Simulation summary

| Formula | Space group | Method | Result |
|---|---|---|---|
| Ta8CoTe | Cmcm | r2SCAN+rVV10 | volume 18 Å³/atom |
| Hf2NiP2 | P6_3/mmc | DFT-r2SCAN | E_form -1.3 eV/atom |